| formula | case | method | remark | result |
|---|---|---|---|---|
| amorphous SiO2 with 4.1 OH per nm² | bis(cyclopentadienyl)dihydridomolybdenum adsorbed on a full inhibitor layer of bis(dimethylamino)dimethylsilane (bound by SiMe2(NMe2)2 + H* → SiC4H12N* + C2H7N; 2.1 per nm²), less one molecule per cell,, 1.45 nm² cell, gas at 10 Pa | transition-state theory on optB88-vdW//r²SCAN+rVV10 | not checked against measurements; one patch of a glass that a learned potential made; the reference layer relaxed to a lower form; the slab has a lower form; with estimated vibrations | log10 of the equilibrium fractional coverage by the intact molecule at 250 °C, ignoring reactions -4.1 |
| amorphous Si3N4 film surface with NH2 and NH site densities of 4.3 and 4.3 nm⁻², respectively | MoF6 adsorbed on a full inhibitor layer of acetic acid (bound by AcOH + NH2* → C2H3O2* + NH3; 4.3 per nm²), surface cell area 1.16 nm², p = 10 Pa | transition-state theory on optB88-vdW//r²SCAN+rVV10 | not checked against measurements; one patch of a glass that a learned potential made; the slab has a lower form; with estimated vibrations | log10 of the equilibrium fractional coverage by the intact molecule at 400 °C, ignoring reactions -7.0 |
| clean W(110) surface | H2O adsorbed on a full inhibitor layer of methoxytrimethylsilane (bound by SiMe3(OMe) → SiC4H11O* + ½ H2; 2.7 per nm²), surface cell area 1.48 nm², p = 10 Pa | transition-state theory on r²SCAN+rVV10 | this method missed its lab check on layers' densities and losses; some of the layer's molecules broke further as it was packed | log10 of the equilibrium fractional coverage by the intact molecule at 250 °C, ignoring reactions -7.4 |